Calculated properties

crystal & symmetry & case & method & remark & result \\
\hline
NbSi2 (niobium disilicide) & P6_222, No. 180 & potassium replacing silicon (K_Si), Δμ_i ≤ 0 and vacancy E_f ≥ 0 as the only bounds on the rich limits, no limits from other compounds & optB86b-vdW on r2SCAN geometries & not checked against measurements & dissolution energy of K from bulk K (Nb-rich) 5.09 eV; dissolution energy of K from bulk K (Si-rich) 5.89 eV \\
baddeleyite-type hafnium dioxide & - & sulfur–calcium defect pair (S_O–Ca_Hf), charge +1, spin 1/2, on the O site with 3 Hf at a mean 2.08 Å, about C1 symmetry, nucleus: S with 1 O at 1.64 Å, 2 Hf at 2.50 to 2.60 Å and 1 Ca at 2.68 Å, part of the defect and with the most spin & HSE06 & this charge is never the stable one & local spin population from Voronoi analysis 0.478 electrons; spin-up minus spin-down s occupation in the atom's PAW sphere 0.040 electrons; atomic p spin population ρ_p (PAW sphere) 0.297 electrons; d-orbital spin population in the atom's PAW sphere 0.009 electrons \\
BaF2(111) slab & - & reaction Ba* + 2 F* + 2 HCOOH(g) → Ba vacancy + Ba(HCOO)2(g) + 2 HF(g) at a top Ba atom (originally bonded to 7 F), 1.48 nm^2 surface supercell & HSE06-D3(BJ)//r2SCAN+rVV10 & r2SCAN+rVV10 missed its lab check on which materials etch & total reaction energy per atom removed 5.43 eV \\
gas-phase silylation Ru(Me-amd)2(CO)2 + SiH2Cl2 → Ru(Me-amd)(SiHCl2)(CO)2 + HMe-amd & - & HMe-amd: N,N'-dimethylacetamidine, Me-amd: N,N'-dimethylacetamidinate & PW6B95-D3(BJ)//ωB97X-D3(BJ) & not checked against measurements; part of the path wasn't followed, so the barrier may be higher & enthalpy of the singlet transition state relative to the separated reactants at 298 K 41.2 kJ/mol \\
InP (indium(III) phosphide) & F-43m, No. 216 & In vacancy at the P-core 90° Shockley partial, Burgers vector 1/6⟨112⟩, line along ⟨110⟩, glide plane (111), core structure: glide set, with the double-period reconstruction, one defect per 16.7 Å of line & HSE06 on r2SCAN geometries & the same calculation in r2SCAN missed its lab check in Si; includes the potential of a charged line, which depends on the cell; a neighbour fills the vacancy at the core or in the bulk & dislocation binding energy for a Fermi level 0.55 eV above the valence band maximum, positive if attractive 1.10 eV; dislocation binding energy for a Fermi level 1.35 eV above the valence band maximum, positive if attractive 1.94 eV \\
HfZrO4 (HZO) & Pc, No. 7 & tungsten–lanthanum defect pair (W_Hf–La_Zr), polar orthorhombic phase, Hf and Zr in alternate (001) planes, charge -1, spin 1, about C1 symmetry, nucleus: O with 1 W at 2.06 Å, 1 Hf at 2.15 Å and 1 Zr at 2.17 Å, 2.06 Å from the atom with the most spin & HSE06 & - & isotropic hyperfine interaction with the oxygen-17 nucleus 2.20 MHz; ¹⁷O anisotropic hfi parameter (A∥ − a)/2 2.28 MHz; ¹⁷O quadrupolar coupling constant C_Q 2.87 MHz; electric field gradient asymmetry parameter 0.86; local spin population from Voronoi analysis 0.070 electrons; spin-up minus spin-down s occupation in the atom's PAW sphere -0.001 electrons \\
Ge-Ge bond cleavage by F⁻ in the germanium cluster model GeH2(GeH3)-GeH3 in water & - & 6 additional explicit waters, etchant concentration 1 mol/L, direct mechanism with no adduct formation, alternative to the lowest-energy path located & ωB97M-V/C-PCM//B3LYP-D4 & this method missed its lab check; rough, as a constrained structure stands in for a saddle; ωB97M-V's barriers for Ge and SiGe are far above those from measured etch rates & Gibbs energy of activation at 25 °C taken as the largest increase from the reactants or any preceding minimum 146.7 kJ/mol \\
Al2O3 on (0001) Al0.25Ga0.75N & - & Al atom (bonded to 4 O at 1.75 to 1.84 Å; 2.2 Å from the defect's centre; 4.1 Å into the amorphous Al2O3 from the interface at the Ga face (0001) of Al0.25Ga0.75N) at an O vacancy (charge +2; 3.6 Å into the amorphous Al2O3 from the interface at the Ga face (0001) of Al0.25Ga0.75N) in a stack & PBEsol ΔSCF on HSE06 geometries & atoms' shifts narrowly missed their lab check; one small model of the interface; the glass has partly ordered; includes a wider rearrangement of the stack; the frozen core made Al's shifts 12% off in test molecules; includes this model's interface dipole & Al 2p CLS vs. the mean BE in the defect-free Al0.25Ga0.75N interior 2.44 eV; initial-state component of the Al 2p binding-energy shift, referenced to the average peak position inside the pristine Al0.25Ga0.75N 1.77 eV; final-state shift ΔE_fin(Al 2p) relative to the defect-free Al0.25Ga0.75N interior mean 0.67 eV \\
transition state in the aqueous cleavage of the In-O bond of In(OH)2(H2O)-OSn(OH)3 (a cluster model of an oxide of In, Ga, Zn or Sn, such as IGZO or ITO) by OH⁻ & - & 3 further explicit waters, etchant at 1 mol/L, hydrolysis; at this point: In-O breaks and H transfer & ωB97M-V/SMD//B3LYP-D4 & - & In-O WBO (bond to leaving group) 0.07; intrinsic atomic orbital (IAO) charge on the In center 1.58 e; IAO-derived partial atomic charge on the O being displaced -0.89 e \\
amorphous InGaZnO4 with 6.9 OH per nm² & - & C atom (bonded to 3 H and N; C-N 1.48 Å; one of 2 alike) of intact adsorbed Hf(NEtMe)4, coverage 0.43 per nm² & r2SCAN ΔSCF on r2SCAN+rVV10 geometries & not checked against measurements; one small patch, and a learned potential made the glass; the surface is metastable, as it has a lower form; at best metastable, as a reacted form is lower & C 1s CLS referenced to C bonded to 3 H and N in free Hf(NMeEt)4, average of 4 like atoms -0.31 eV; C 1s ΔE_i, initial-state part, relative to C bonded to 3 H and N in gaseous Hf(NEtMe)4, averaged over 4 such atoms 0.61 eV; C 1s CLS final-state contribution (ref. C bonded to 3 H and N, gaseous Hf(NEtMe)4, mean over 4 such atoms) -0.92 eV \\
amorphous In-Zn oxide (In:Zn = 2:1) & - & Zn atom (bonded to 4 O; 2.94 Å from the defect) at an O vacancy with one H 3.8 Å away (charge -1; as H on metal; the missing O was bonded to 3 In and 1 Zn; the metals nearest to the vacant site are Zn at 1.8 Å, In at 1.8 Å, In at 2.2 Å, Zn at 2.9 Å and In at 3.2 Å) & r2SCAN & such values missed their lab check; a learned potential made the glass; it may ionize in a larger cell; metals trap two of the electrons, and in HSE06 such forms are almost never as stable as charge +1 & C_Q(⁶⁷Zn) 21.8 MHz; quadrupolar asymmetry parameter η_Q 0.76 \\
V_Ga near the interface of Si3N4 on polar Al0.25Ga0.75N surfaces & - & 5.8 Å from interface 1 toward the Al0.25Ga0.75N bulk, metal-polar (0001) Al0.25Ga0.75N/Si3N4 boundary, bonds to 4 N & r2SCAN & one site in one model; the defect moves or rebonds away from this site; the same calculation in HSE06 missed its lab check & effective correlation energy U for defect charge q = +2 -0.15 eV; effective correlation energy U for defect charge q = +1 -0.36 eV; effective correlation energy U for defect charge q = 0 1.04 eV \\
Al2Sc & Fd-3m, No. 227 & suspended 1.19 nm diameter [110]-oriented nanowire, 33-atom Al22Sc11 repeat unit & RPBE on rescaled r2SCAN geometries & not checked against measurements & excess energy with respect to bulk at 0 K 0.520 eV per atom; excess energy per unit nominal surface area at 0 K 1.35 J m-2 \\
rutile SnO2 with 2.3 substitutions per nm² (2 F for one O) on its originally clean (110) facet & - & 1.29 nm^2 surface supercell & r2SCAN+rVV10 & from a provisional projection; sensitive to the slab's thickness & average Sn-O back-bond ICOHP before surface modification (bonds that stay intact, surface Sn that receives 1 added F) -4.54 eV; mean ICOHP of the intact Sn–O back bonds after modification, for surface Sn bonded to 1 added F -4.66 eV \\
the aqueous cleavage of the Si-N bond of Si(NH2)3-NH2 (a cluster model of silicon nitride) by OH⁻ & - & 4 further explicit waters, etchant at 1 mol/L, associative path & ωB97M-V/C-PCM//B3LYP-D4 & this method missed its lab check & ΔG of the reactant complex vs. separated reactants (25 °C) 36.3 kJ/mol; free energy of the Si–O bond-forming transition state TS1 relative to the isolated reactants at 25 °C 70.7 kJ/mol; Gibbs energy change from the separated reactants to the first intermediate (adduct) at 25 °C 44.5 kJ/mol; ΔG of the second intermediate vs. separated reactants (adduct, 25 °C) 28.4 kJ/mol; ΔG‡ for Si-N bond cleavage via TS3 measured from the separated reactants at 25 °C 28.4 kJ/mol; ΔG of the product complex vs. separated reactants (25 °C) -40.1 kJ/mol \\
Si (silicon) & Fd-3m, No. 227 & 90° Shockley partial dislocation with an Be interstitial, Burgers vector 1/6⟨112⟩, line along ⟨110⟩, glide plane (111), core structure: glide set, with the double-period reconstruction, one defect per 15.4 Å of line & r2SCAN & - & d_min(Be–X) in bulk, X = any neighboring atom, charge state +1 2.29 Å; Lowdin charge of Be, bulk defect in charge state +1 1.52 e; Hirshfeld-projected atomic moment of beryllium in the bulk for defect charge +1 0.21 μ_B \\
an O vacancy near the interface of monoclinic HfO2(001) on amorphous SiO2 & - & 6.0 Å into the amorphous SiO2 from interface 1, total charge 0, reaction: Si-Si + HCl → Si-Cl + H-Si & r2SCAN + harmonic transition-state theory & one path at one site in one model; only H's modes are counted; no tunnelling; not checked against measurements & kinetic isotope effect on the reverse rate constant, k_H/k_D, at 125 °C 2.6; kinetic isotope effect on the reverse rate constant, k_H/k_D, at 400 °C 1.9 \\
chlorinated (0001) surface of α-Al2O3 carrying 5.1 terminal (singly bonded) Cl and 5.1 bridging OH per nm² & - & surface Al atom (bonded to 3 O, and to N of the adsorbate; 2.1 Å below the adsorbate-free surface's top heavy atom; one of 2 alike) beside the adsorbed product of the step O-H* + Hf(NEtMe)4 → O-Hf(NEtMe)3* + HNEtMe, coverage = 0.73/nm2 & PBEsol ΔSCF on r2SCAN+rVV10 geometries & its lab check passed, but had no case like this; the product may have lower forms & ΔBE(Al 2p3/2) vs. the substrate peak -0.63 eV \\
an extra Cl atom in amorphous Ru37Ta37N26 & - & in one cell, at the most stable site, with nearby atoms Ru 2.40, Ta 2.47, Ru 2.55, Ta 2.76, Ta 2.86, Ta 3.07, Ta 3.13 Å away, without zero-point energy & PBEsol on rescaled r2SCAN geometries & not checked against measurements; a most stable site has a host atom moved to another place, and a lower one may have been missed; a learned potential made the glass & solution energy E_sol at the lowest-energy site (per atom, referenced to Cl2 gas) 0.35 eV \\
single Cu atom adsorbed at an A-type, square-microfaceted step of Pd(111) & - & - & transition-state theory on RPBE with PBEsol's prefactor & the same calculation in r2SCAN+rVV10 missed its lab check on barriers; the slab's magnetism may be an artefact & terrace hopping rate per path at 25 °C 3.6e+10 s⁻¹; terrace hopping rate per path at 100 °C 8.4e+10 s⁻¹ \\
reaction AlH3(N(CH3)3)* → AlH3* + N(CH3)3* on Al-terminated RuAl(100) precovered with 2.5 (EtCp) per nm² & - & cell cross-section 1.61 nm^2 & harmonic transition-state theory on RPBE//rev-vdW-DF2 & the layer rearranges into a higher form than its reference, and a lower one may exist; the barrier may be too high, as the path starts above the reactants' lowest state; the search may have missed a lower arrangement of the layer; only an estimate, as no saddle converged; may be too fast, as any rise to the separated fragments isn't counted; the reactant is unbound in this method, so this means little & decadic logarithm of the forward rate coefficient in s⁻¹ at 200 °C 11.6; decadic logarithm of the forward rate coefficient in s⁻¹ at 300 °C 11.9; decadic logarithm of the forward rate coefficient in s⁻¹ at 400 °C 12.2 \\
AlN (aluminum nitride) & - & iridium replacing aluminum (Ir_Al), spin-polarized, total moment 3 μB at charge state -1 and 2 μB at charge state -2 & HISS & such values missed their lab check & PL band width W(0 K) for hole capture by the -2 state 0.45 eV \\
gas-phase abstraction reaction of F atoms with AlH(CH3)2 to give Al(CH3)2 and HF & - & - & CCSD(T)//ωB97X-D3(BJ) & - & Δ_rH(298 K) -208.5 kJ/mol \\
GaAlSb2 & P-4m2, No. 115 & arsenic interstitial (As_i), ordered alloy, under the most favorable growth conditions for the defect, Δμ_As = -0.74 eV relative to the elemental phase & r2SCAN+rVV10 with HSE06 band edges & a lower state may be missing; not checked against measurements & E_form at the VBM (q = +1) 2.71 eV; E_form at the VBM (q = 0) 3.18 eV; E_form at the VBM (q = -1) 3.73 eV; ΔH_f (E_F = E_VBM + E_g/2) 3.18 eV \\